Computed values

monoclinic ordered Sr0.5Ca0.5AuSb (Cm) / HSE (remark: doubtful: the cell and its end members may not have kept one structure) / mixing energy relative to SrAuSb and CaAuSb in the P-6m2 structure 6.069 meV atom⁻¹